Calculated properties

r2SCAN+rVV10 gives YGaI4 (C2/m) an electron mass within layers of 0.70 m_e, an electron density of states mass of 4.4 m_e, an effective density of conduction states at 300 K of 2.3e+20 per cm³, a distance to the next conduction band of 1.13 eV, a hole mass of 0.56 m_e and a hole mass within layers of 0.46 m_e.